Calculated properties

monoclinic Zn2Si2SbAs3 in C2, Ag_Zn by r2SCAN, against HSE06's band edges → defect acceptor level above the valence band edge 0.09 eV, deepest defect transition level, from the nearer of the VBM and CBM 0.09 eV
cubic Ga4SbAs3 in P-43m, As_i by r2SCAN+rVV10, against HSE06's band edges → defect acceptor level above the valence band edge 0.50 eV, deepest defect transition level, from the nearer of the VBM and CBM 0.33 eV